Q: What does optB86b-vdW give for Si₂O₂NF (P2₁)?
A: The net magnetic moment is 0.00 μB per atom.